Computed values

DFT-PBEsol predicts that lutetium on the thorium site (Lu_Th) in ThTiB₄ (space group Cmmm) (on 1 of 4 sublattice sites) has a substitution energy E_sub of 0.21 eV.

BLYP gives bismuth on the magnesium site (Bi_Mg) (site 1 of 2) in Mg₂SnSiN₄ (space group I4̄) (on 1 of 8 sublattice sites) (remark: doubtful: it includes the strain energy of another functional's geometry) a substitution energy E_sub of 6.03 eV.

DFT-PBEsol gives phosphorus on the oxygen site (P_O) (site 6 of 8) in silica (space group P1) (on 1 of 16 sublattice sites) a substitution energy E_sub of 5.80 eV.

DFT-PBEsol gives boron on the carbon site (B_C) in HfZr₂CN₂ (space group P3̄m1) (on 1 of 4 sublattice sites) a substitution energy E_sub of 0.95 eV.